Q: What does GGA-PBE give for the tin zirconium titanium oxide Sn₂ZrTiO₆ [Pmm2] (+1% uniaxial strain parallel to [001])?
A: The calculated lowest direct bandgap is 1.700 eV.

Task: estimate the GGA-PBE result for ordered Ge₀.₁₂₅Si₀.₈₇₅C [R3m] (+1.6% biaxial strain parallel to (0001), zero out-of-plane strain).
Answer: calculated lowest direct bandgap 2.781 eV

Q: What does GGA-PBE give for the lanthanum yttrium aluminum oxide LaYAl₂O₆ [I4̄2m] (-2.4% (001) biaxial strain)?
A: The calculated lowest direct bandgap is 3.442 eV.

Task: estimate the GW (G0W0@PBEsol) result for B₂AsSb [P3m1] (-1.6% (0001) biaxial strain).
Answer: calculated lowest direct bandgap 1.996 eV